DFT results

1. Cs$_{2}$GeF$_{2}$Cl$_{4}$ (I4/mmm), biaxial ε$_{∥}$ = +1%, (001) plane: DFT (r2SCAN) (remark: without LO-TO splitting) highest Γ-point phonon frequency 600 1/cm
2. CaYCuGa (F$\bar{4}$3m): hybrid DFT (HSE06) (remark: without LO-TO splitting) highest Γ-point phonon frequency 203 1/cm
3. MgSc$_{3}$N (Pm$\bar{3}$m): DFT (r2SCAN) unit-cell parameter a 4.512 Å, ρ$_{calc}$ 3.130 g/cm3, average nearest-neighbour interatomic distance 2.443 Å
4. TiMoC$_{2}$ (R3m): DFT (r2SCAN) cell volume per atom 10 Å^3/atom
5. HfSn$_{2}$S$_{5}$Se (Cm): r2SCAN+D3(BJ) minimum distance from S to its nearest neighbors 2.521 Å, maximum distance from S to its first-shell neighbors 2.627 Å
6. D022 NbAl3 (I4/mmm), -2.4% biaxial strain in the (110) plane: DFT (r2SCAN) (remark: without LO-TO splitting) highest Γ-point phonon frequency 410 1/cm
7. WZrSi$_{2}$ (P2$_{1}$/m): DFT-PBEsol lowest q = 0 optical phonon frequency ν$_{opt}$ (minus sign if imaginary) 116.6 1/cm, λ$_{e}$-ph 0.615, electronic MFP λ$_{e}$ (T = 300 K) 5.165 nm
8. Cu$_{3}$VSSe$_{3}$ (R3m): hybrid DFT (HSE06) lowest q = 0 optical phonon frequency ν$_{opt}$ (minus sign if imaginary) 71.69 1/cm
9. KCo$_{2}$P$_{2}$ (I4/mmm): hybrid DFT (HSE06) cell volume per atom 17 Å^3/atom
10. Sb2Te2Se (P21/m): DFT (r2SCAN) harmonic average of the effective mass of holes over crystal directions 0.254 m_0
11. Ta$_{2}$VN$_{3}$ (Ima2): optB88-vdW (remark: doubtful: it includes the strain energy of another functional's geometry) formation enthalpy -1.3 eV per atom
12. Zr2InN (P63/mmc), -1% biaxial strain in the (11-20) plane: DFT (r2SCAN) lowest q = 0 optical phonon frequency ν$_{opt}$ (minus sign if imaginary) 68.41 1/cm
13. TaTiW$_{6}$ (P4/mmm): MACE-MPA-0 (machine-learned potential) (remark: without LO-TO splitting) highest Γ-point phonon frequency 285 1/cm
14. Sr$_{3}$CuAg$_{2}$As$_{3}$ (R32), biaxial ε$_{∥}$ = -3%, (10$\bar{1}$0) plane: HSE12s theoretical E$_{gap}$ 0.0 eV
15. Al4NP2Sb (P-4m2): hybrid DFT (HSE06) elastic stiffness constant C$_{33}$ 118.9 GPa, elastic stiffness constant C$_{44}$ 56.09 GPa, Poisson's ratio (Voigt–Reuss–Hill average) 0.276, Vickers hardness predicted by an empirical model 7.489 GPa, v$_{L}$ (polycrystal) 6.924 km/s, shear sound speed (polycrystalline) 3.854 km/s
16. Sc$_{2}$InN$_{3}$ (Immm), P = 10 GPa: PET-OMat-S (machine-learned potential) (remark: without LO-TO splitting) highest Γ-point phonon frequency 566 1/cm